ωB97M-V/C-PCM//B3LYP-D4 run on F⁻-induced Si–O bond scission in the SiO2 model cluster SiF3-OSi(OH)3 in water, 6 added explicit waters, c(etchant) = 1 mol/L, along the associative path (remark: this method missed its lab check) finished: free energy of the adduct INT4 relative to the isolated reactants at 25 °C = -33.0 kJ mol⁻¹, G_rel of the 5th TS (Si-O bond scission, T = 25 °C, referenced to separated reactants) = -22.7 kJ mol⁻¹, relative Gibbs energy of the post-reaction complex (25 °C, separated reactants as zero) = -38.0 kJ mol⁻¹
LC-ωPBE-D3(BJ)/SMD//B3LYP-D4 run on breaking of the Si-N bond of Si(SiH3)2(NH2)-NHSiH3 by HF2⁻ in water (silicon-rich nitride cluster model), 3 added explicit waters, c(etchant) = 1 mol/L, along the associative path (remark: this method missed its lab check) finished: free energy of the adduct INT4 relative to the isolated reactants at 25 °C = 37.0 kJ mol⁻¹, G_rel of the 5th TS (Si-N bond scission, T = 25 °C, referenced to separated reactants) = 40.5 kJ mol⁻¹, relative Gibbs energy of the post-reaction complex (25 °C, separated reactants as zero) = -29.3 kJ mol⁻¹
PBE0-D3(BJ)/SMD//B3LYP-D4 run on acid hydrolysis of the Si–O bond in the SiO2 cluster model SiF3-OSi(OH)3 by aqueous H3O⁺, 2 added explicit waters, c(etchant) = 1 mol/L, along the associative path (remark: this method missed its lab check; probably too high, as the hydronium must stay beside the bond) finished: free energy of the adduct INT4 relative to the isolated reactants at 25 °C = 69.6 kJ mol⁻¹, G_rel of the 5th TS (Si-O bond scission, T = 25 °C, referenced to separated reactants) = 78.8 kJ mol⁻¹, relative Gibbs energy of the post-reaction complex (25 °C, separated reactants as zero) = 44.1 kJ mol⁻¹
ωB97M-V/C-PCM//B3LYP-D4 run on cleavage of the Si-N bond of SiF3-N(SiH3)2, a cluster model of Si3N4, by ethanoic acid in aqueous solution, 3 added explicit waters, c(etchant) = 1 mol/L, along the associative path (remark: this method missed its lab check) finished: free energy of the adduct INT4 relative to the isolated reactants at 25 °C = 9.5 kJ mol⁻¹, relative Gibbs free energy of TS5 vs. separated reactants (Si–N cleavage with H transfer, 25 °C) = 28.9 kJ mol⁻¹, relative Gibbs energy of the post-reaction complex (25 °C, separated reactants as zero) = 5.1 kJ mol⁻¹
PBE0-D3(BJ)/SMD//B3LYP-D4 run on aqueous cleavage of the Si-N bond of SiCl(OH)2-NHSiH3 (a cluster model of nitride with leftover Cl) by HF with H3PO4, 3 extra explicit H2O, [preassociated etchant] = 1 M, associative mechanism (remark: this method missed its lab check) finished: free energy of the adduct INT4 relative to the isolated reactants at 25 °C = -12.7 kJ mol⁻¹, G_rel of the 5th TS (Si-N bond scission, T = 25 °C, referenced to separated reactants) = 12.6 kJ mol⁻¹, relative Gibbs energy of the post-reaction complex (25 °C, separated reactants as zero) = -42.9 kJ mol⁻¹